Computed values

When a 2D form of LuHCl is calculated with SG4, the theoretical widest gap near the Fermi level is 2.255 eV and the theoretical gap between filled and empty levels is 0.000 eV. When ordered GaSe0.75S0.25 (space group Pmc2_1, orthorhombic) is calculated with HSE06+D3, the lattice constant a is 3.715 Å, the lattice constant b is 6.434 Å, the lattice constant c is 16.29 Å, the density is 4.672 g/cm³, the mean distance to the nearest neighbour is 2.410 Å and the mean spacing of the layers is 8.145 Å. When ordered Mg0.5Zn1.5Ga (space group Immm, orthorhombic) is calculated with HSE12, the density of states within about 0.4 eV of the Fermi level is 0.214 states/eV per atom. When Al2Ni3Sr (space group P6/mmm, hexagonal) is calculated with HSE, the density of states within about 0.4 eV of the Fermi level is 0.280 states/eV per atom. When a neutral vacant Ir site (site 1 of 2) in NiIr2 (space group Pnma, orthorhombic) (supercell size: 24 atoms) is calculated with HSE, the density of states within about 0.4 eV of the Fermi level is 0.877 states/eV per atom. We ran GGA-PBEsol on Mo2WV2 (10-11) (space group R-3m, rhombohedral) (3.6 Å thick) and found that its work function is 3.8 eV. When the (101) surface of Fe2CoPd3 (space group P4/mmm) (10.3 Å film) is calculated with r²SCAN, the net moment is 1.6 μB per atom. When Si substituting for P (site 3 of 4) in In5Ga3P4As4 (space group R3m) (1 in 12) is calculated with SOGGA (remark: doubtful: it includes the strain energy of another functional's geometry), the substitution energy is 1.6 eV. When neutral Li in an interstitial position in ZrGeSiN4 (space group I2_12_12_1, orthorhombic) (supercell size: 28 atoms) is calculated with r²SCAN, the theoretical widest gap near the Fermi level is 2.835 eV and the theoretical gap between filled and empty levels is 0.000 eV. When SnAuPdSb (space group P3m1, trigonal) is calculated with GGA-PBEsol, the density of states within about 0.2 eV of the Fermi level is 0.390 states/eV per atom, the mean Fermi velocity is 8.775 10⁵ m/s, the shear modulus (Hill average) is 30.05 GPa, the Young's modulus (Hill average) is 82.35 GPa, the elastic constant C11 is 137.6 GPa and the elastic constant C12 is 96.33 GPa. We ran r²SCAN on AgScSrSSe2 (space group Cmcm, orthorhombic) and found that its hole mass (harmonic mean over directions) is 0.449 m_e. We ran GGA-PBEsol on CuMo (110) (space group P4/mmm, tetragonal) (5.4 Å thick) and found that its theoretical band gap is 0.0 eV.